Computed values

According to GFN1-xTB (tight binding), zinc-blende GaN (F-43m) (+3% [110]/[001] shear strain) has an E(ε) − E(0) of 2.535 meV per atom and a shear stress component of 2.090 GPa.
According to optPBE-vdW, TiCs2Br5I (I4mm) ((110) in-plane biaxial strain of +1%) has an E(ε) − E(0) of 0.247 meV per atom and a mean in-plane stress σ∥ (positive = tensile) of 0.157 GPa.
At the rVV10 level, V2O5 (P-1) (+2% uniaxial strain along [100]) shows an E(ε) − E(0) of 0.457 meV per atom and a uniaxial stress σ (positive in tension) of 0.527 GPa.
At the SevenNet-l3i5 (machine-learned potential) level, Cd5MgTe6 (C222) (+1.5% [010]/[001] shear strain) shows an E(ε) − E(0) of 0.411 meV per atom and a shear stress component of 0.243 GPa.
According to PBEsol+U, ZnAl2Se4 (I-42m) (+2% biaxial strain in the (110) plane) has an E(ε) − E(0) of 5.598 meV per atom and a mean in-plane stress σ∥ (positive = tensile) of 1.926 GPa.
At the DFT (r2SCAN) level, HfSrO3 (Cmcm) ((010) in-plane biaxial strain of -1.5%) shows an E(ε) − E(0) of 5.097 meV per atom and a mean in-plane stress σ∥ (positive = tensile) of -3.885 GPa.
At the optB88-vdW level, Al3InPAs3 (Pmm2) (uniaxial strain ∥ [010]: -2%) shows an E(ε) − E(0) of 3.154 meV per atom and a uniaxial stress σ (positive in tension) of -2.122 GPa.
At the DFT (PBEsol) level, BiBa2KO5 (Immm) ((010) in-plane biaxial strain of -3%) shows an E(ε) − E(0) of 18.62 meV per atom and a mean in-plane stress σ∥ (positive = tensile) of -5.507 GPa.
At the DFT (PBEsol) level, Al3Ga2P4As (Imm2) ((010) in-plane biaxial strain of +1.2%) shows an E(ε) − E(0) of 3.201 meV per atom and a mean in-plane stress σ∥ (positive = tensile) of 2.035 GPa.
At the MACE-MPA-0+D3(BJ) (machine-learned potential) level, Cu2SnS3 (Cc) (+1% uniaxial strain along [001]) shows an E(ε) − E(0) of 0.350 meV per atom and a uniaxial stress σ (positive in tension) of 0.583 GPa.
At the non-SCC DFTB (tight binding) level, w-BN (P6_3mc) (uniaxial strain ∥ [11-20]: -3%) shows an E(ε) − E(0) of 13.37 meV per atom and a uniaxial stress σ (positive in tension) of -23.47 GPa.
According to PET-OMAD-S (machine-learned potential), TiO2(B) (+1.5% axial strain along [001] at fixed cross-section) has an E(ε) − E(0) of 2.291 meV per atom and a uniaxial stress σ (positive in tension) of 4.040 GPa.